DFT results

a-InGaZnO₄ (low density, 5.24 g/cc), O atom (bonded to 2 In and 2 Zn; 3.37 Å from the defect) at interstitial H (charge +1; as a hydroxyl; nearest metals Zn at 2.5 Å, Zn at 2.6 Å, Zn at 2.6 Å, In at 2.7 Å and In at 3.2 Å) by r²SCAN (remark: not checked against measurements; a learned potential made the glass; includes a lasting rearrangement of the glass; without the cell's charged background, about 0.2 eV higher per unit of positive charge; with the core hole its sign may differ) -> initial-state ΔBE(O 1s) vs. the O mean in the defect-free film 0.26 eV, defect-induced initial-state shift in the O 1s binding energy of the same atom -0.08 eV